Within DD-r2SCANH, MgTeMoO6 (space group P2_12_12, no. 18) (ε_biax = +1% in the (001) plane) is found to have a computed band gap of 4.90 eV. Within PET-OMat-S (machine-learned potential), CoPtAgAl3 (space group I4/mmm, no. 139) is found to have an elastic constant C44 of 53.30 GPa, an isotropic Poisson ratio (VRH) of 0.370, an isotropic aggregate VP of 4.510 km s⁻¹, a S-wave velocity of the polycrystalline material of 2.046 km s⁻¹ and a Debye temperature ΘD from the average sound velocity of 282.0 K.